Computed values

formula; case; method; remark; transition level below conduction band (0/-2) [eV]
O interstitial in low-density amorphous InGaZnO4 (5.53 g/cm³); at a site where it rests at charge 0 as a peroxide ion, with O bonded to Zn at 2.05 Å, Zn at 2.05 Å, Zn at 2.35 Å, and O bonded to Zn at 2.14 Å, In at 2.20 Å, In at 2.26 Å; HSE06; "a learned potential made the glass; not checked against measurements, and a related check on crystals missed; the RPA puts such levels lower in energy; one site in one model"; 1.00